First-principles data

Crystal  Space group  Theory  Result
NiFeB2  I-4m2  LDA  DOS near E_F (about ±0.4 eV) 0.557 states/eV per atom; spin polarisation near the Fermi level -40.66 %; largest local magnetic moment (spin contribution) 1.075 Bohr magnetons
Ta5Ge3  Fmmm  PBE  DOS near E_F (about ±0.4 eV) 0.379 states/eV per atom